Computed values

compound	system	functional	remark	Bader charge of Ni (ground state) [e]	Bader charge of Ni (with the core hole, counting its charge) [e]	range of the initial-state Ni 2p3/2 shifts over the like atoms (highest less lowest) [eV]
bare, unpassivated NiSi(010) (space group No. 62, Pnma setting, b shortest)	surface Ni atom (bonded to 6 Si, and to Ti of the adsorbate; 1.3 Å below the adsorbate-free surface's top heavy atom; one of 2 alike) beside reacted TiI4 (split into I2Ti (on Ni and Si), I (on Si) and I (on Ni)), coverage 0.89 per nm²	r2SCAN on r2SCAN+rVV10 geometries	the thin slab distorts; the surface is metastable, as it has a lower form; other products may be lower	-0.41	-0.03	0.11